## triclinic Cu3AgP8 (P1), temperature: 600, bands: hse06, carriers: holes, doping: 19
r2SCAN's bands fitted to HSE06's (with spin-orbit coupling) results
band-gap energy of the bands employed, from HSE06 with spin-orbit coupling (SOC): 1.40 eV

## ZnSb2O6 (P42/mnm)
r2SCAN's bands fitted to HSE06's (with spin-orbit coupling) results
band-gap energy of the bands employed, from HSE06 with spin-orbit coupling (SOC): 2.86 eV

## Si2TeS (P1), temperature: 900, bands: hse06, carriers: holes, doping: 19
r2SCAN's bands fitted to HSE06's (with spin-orbit coupling) results
band-gap energy of the bands employed, from HSE06 with spin-orbit coupling (SOC): 1.04 eV

## rhombohedral TlInSe2 (R3m), temperature: 300, bands: hse06, carriers: electrons, doping: 19
r2SCAN's bands fitted to HSE06's (with spin-orbit coupling) results
band-gap energy of the bands employed, from HSE06 with spin-orbit coupling (SOC): 0.73 eV